{"formula": "Al₆N₅As", "sg": "P3m1", "xc": "PET-MAD-S 1.6 (machine-learned potential)", "formation enthalpy [eV atom⁻¹]": -1.26}
{"formula": "PtAg₃", "sg": "Pm3̄m", "case": "(001) plane strained biaxially by +0.75%", "xc": "r²SCAN", "calculated Eg [eV]": 0.00}